Calculated properties

We ran LDA on Sc2TaNbO8 (P2) (1 + 1 superlattice) and found that its mean distance from Nb to its 6 nearest neighbours is 1.981 Å.
We ran PBE on As1 Nb2 P3 Ta2 (Pm) (2/2 SL) and found that its mean distance from Nb to its 6 nearest neighbours is 2.565 Å and its mean distance from Ta to its 6 nearest neighbours is 2.565 Å.
We ran r2SCAN on N2 Nb1 Zr1 (C2/m) and found that its mean distance from Nb to its 6 nearest neighbours is 2.230 Å.
When C2 N2 Nb1 Ta1 Zr2 (Pm) (1/1 SL) is calculated with PBEsol, the mean distance from Nb to its 6 nearest neighbours is 2.231 Å and the mean distance from Ta to its 6 nearest neighbours is 2.215 Å.
We ran r2SCAN on Hf1 N4 Nb2 Ti1 (P2/m) and found that its mean distance from Nb to its 6 nearest neighbours is 2.237 Å.